Formula  Case  Functional  Remark  Result
a-InGaZnO4 with a surface OH coverage of 6.9 per nm²  reaction BuSH → SBu* + H* (by S-H scission; BuSH = butanethiol), 1.16 nm² supercell, gas pressure 10 Pa  transition-state theory on r²SCAN+rVV10  this method missed its lab check on sticking probabilities; a lower path may exist; one patch of a glass that a learned potential made; the slab has a lower form; with estimated vibrations  log10(ν / s⁻¹) of the reaction out of the adsorbed state at 250 °C 12.9; log10 of the first-order rate constant for reaction of the adsorbed species, in s⁻¹, at 250 °C 8.0
the gas-phase reaction [In(NH2)3]2 → 2 In(NH2)3  -  a collision-limit estimate on CCSD(T)//PBE0-D3(BJ)  not checked against measurements  log10 of an upper bound on the high-pressure rate constant in s⁻¹ at 200 °C -2.9; log10 of an upper bound on the high-pressure rate constant in s⁻¹ at 300 °C 1.0; log10 of an upper bound on the high-pressure rate constant in s⁻¹ at 400 °C 3.7
wz-Al0.75Sc0.25N:Zn,Si with 4.17% Zn and 4.17% Si as percentages of all cation sites  zero stress, one Al32Sc12Si2Zn2N48 special quasirandom structure (SQS)  r²SCAN+rVV10  this method missed its lab check  ε∞ (E ⊥ c) 4.87; high-frequency relative permittivity ε∞ along c 5.09
extra H atom at an interstitial site near the amorphous ZrO2/amorphous SiO2 interface  site in a-ZrO2 at 4.6 Å from interface no. 1, bound to 1 O in the +1 state and to 3 Zr in the -1 state  HSE06 hybrid DFT  one site in one model; a metastable level; the H stays a proton, with its electrons on the stack's own atoms; its depth differs with its charge; this method missed its lab check; includes rebonding  energy of the vertical -1 → 0 charge transition level measured from the valence band edge of amorphous ZrO2 0.16 eV; relaxation energy after the vertical transition from charge -1 to 0 2.45 eV; configuration-coordinate difference ΔQ between the 0 and -1 charge states 8.0 amu^½ Å
gas-phase ligand exchange NbH3Cp2 + SiH3N(CH3)2 → NbH2(N(CH3)2)Cp2 + SiH4  -  ωB97M-V//ωB97X-D3(BJ)  not checked against measurements  298 K reaction enthalpy 77.9 kJ mol⁻¹; Gibbs free energy change for the reaction at 100 °C and 1 bar 89.5 kJ mol⁻¹; Gibbs free energy change for the reaction at 200 °C and 1 bar 92.7 kJ mol⁻¹; Gibbs free energy change for the reaction at 300 °C and 1 bar 95.9 kJ mol⁻¹; Gibbs free energy change for the reaction at 400 °C and 1 bar 99.1 kJ mol⁻¹
non-crystalline In–Ga–Zn oxide with [In]:[Ga]:[Zn] = 4:2:3  In atom (with a share of the trapped electrons; neighbours O at 2.17, 2.25, 2.28 and 2.53 Å; nearest metal In at 3.10 Å; 3.25 Å from the defect) at an O vacancy (charge 0; the missing O was bonded to 2 In and 2 Zn; nearest metals In at 2.1 Å, Zn at 2.1 Å, Zn at 2.6 Å, In at 3.2 Å and In at 3.5 Å)  HSE06 ΔSCF on r²SCAN geometries  not checked against measurements; a learned potential made the glass; it may ionize in a larger cell; includes a lasting rearrangement of the glass  In 3d core-level binding energy shift relative to the In average in the defect-free film -0.36 eV
atomic Co adsorbed on Co/Si-terminated CoSi(100) precovered with 8.5 SiCl per nm²  slab area 1.17 × 10⁻¹⁴ cm² per cell  r²SCAN+rVV10//rev-vdW-DF2  the same calculation in rev-vdW-DF2 missed its lab check on clean surfaces; the layer rearranges into a higher form than its reference, and a lower one may exist; the search may have missed a lower arrangement of the layer; the slab's lower magnetic state isn't used  formation energy relative to Co(s) -0.59 eV
(3 NH2 + 1 NH3) per 4 top Al atoms on AlN(0001)  reaction N-H* + Ru(acac)2(CO)2 → N-Ru(acac)(CO)2* + Hacac (Ru(acac)2(CO)2 = bis(acetylacetonato)dicarbonylruthenium), 1.00 nm² supercell, gas pressure 10 Pa  transition-state theory on ωB97M-V//r²SCAN+rVV10  r2SCAN+rVV10 missed its lab check on sticking probabilities; a higher saddle may lie on the way; crowded by its periodic images; no saddle was found; the polar slab has an unscreened field  log₁₀ of the net reaction rate per surface site (s⁻¹) at 150 °C, side reactions ignored -8.9; log₁₀ of the net reaction rate per surface site (s⁻¹) at 250 °C, side reactions ignored -6.8; log₁₀ of the net reaction rate per surface site (s⁻¹) at 350 °C, side reactions ignored -5.6; log₁₀ of the net reaction rate per surface site (s⁻¹) at 450 °C, side reactions ignored -4.9
single HCl molecule on freestanding graphene with a pore formed by removing one six-carbon ring and substituting O for the 6 edge atoms  -  rev-vdW-DF2 on r²SCAN+rVV10 geometries  r2SCAN+rVV10 missed its lab check on the few such cases measured; partly strain, at r2SCAN+rVV10's lattice constant  saddle-point energy for passage through the sheet, referenced to the gas phase 0.55 eV; penetration barrier relative to the physisorption minimum 0.82 eV
clean W(110)  reaction [C2H3O2]* + MoOCl4 → Cl* + [C2H3O2]MoOCl3* at a full inhibitor layer of acetic acid (bound by AcOH → C2H3O2* + ½ H2; 7.4 per nm²), 1.48 nm² supercell, gas pressure 10 Pa  transition-state theory on rev-vdW-DF2//r²SCAN+rVV10  not checked against measurements; each molecule is taken to wait as the bound ion; from a constrained structure, not a true saddle; its electronic state is in doubt; the adsorbed precursor is ionized, so this holds only at about one per cell; the final products' energy is unknown; with estimated vibrations  log₁₀ of the net reaction rate per surface site (s⁻¹) at 250 °C, side reactions ignored -30.3; log₁₀ of the net reaction rate per surface site (s⁻¹) at 400 °C, side reactions ignored -21.1; log₁₀ of the net reaction rate per surface site (s⁻¹) at 550 °C, side reactions ignored -17.0
*MoF6 → *MoF5 + *F over Mo(321)  -  RPBE//rev-vdW-DF2  it probably has a faster way to split; no saddle, as the path falls straight to the products; a reactant or product has no intact minimum; further bonds break past the saddle  apparent barrier along the proposed path, referenced to the gas-phase reactant -2.21 eV
gaseous SiMe(NH2)⁺  doublet, cation of: amido(methyl)silicon  ωB97X-D3(BJ)  -  zero-point vibrational energy (ZPVE) 1.710 eV; harmonic wavenumber of the lowest-frequency vibration 38 1/cm; maximum harmonic vibrational wavenumber 3637 1/cm